Formula  Symmetry  Method  Remark  Formation energy from the elements [eV/atom]
TaBaAsO₂  P4/mmm  SevenNet-l3i5 (machine-learned potential)  -  -1.80
ordered Sn₀.₇₅Si₀.₂₅SSe  P-3m1  vdW-DF  -  -0.35
NiCoGeSi  Pmmm  DFT-PBEsol  -  -0.24
SbB3N4  P-6m2  DFT (LDA)  doubtful: it includes the strain energy of another functional's geometry  0.87
zirconium tantalum silicide ZrTaSi₄  Amm2  revPBE  -  -0.43
Fe₂NCl  P3m1  DFT-PBEsol  -  -0.18
ZrHf₂SiO₈  Cmm2  MACE-MPA-0 (machine-learned potential)  -  -3.32
tantalum molybdenum nitride TaMoN₂  P-6m2  RPBE  doubtful: it includes the strain energy of another functional's geometry  -0.57